Calculated properties

When a Zn atom (neighbours O at 1.89, 1.93 and 2.01 Å; H at 1.72 Å; nearest metal Ga at 2.90 Å; 1.72 Å from the defect) at interstitial H (charge -1; as H on metal; nearest metals Zn at 1.7 Å, In at 2.2 Å, In at 2.2 Å, Ga at 2.9 Å and In at 3.3 Å) in low-density a-InGaZnO4 model with ρ = 4.75 g·cm⁻³ is calculated with r2SCAN ΔSCF (remark: not checked against measurements; a learned potential made the glass; usually not the lowest form at this charge; includes a lasting rearrangement of the glass; without the cell's charged background, about 0.2 eV higher per unit of positive charge), the Zn 2p chemical shift in binding energy, referenced to the average of all Zn sites in the defect-free film is -0.60 eV.